[r²SCAN] rhombohedral K₂Pd(OH)₆ [R3̄]: bulk modulus = 39 GPa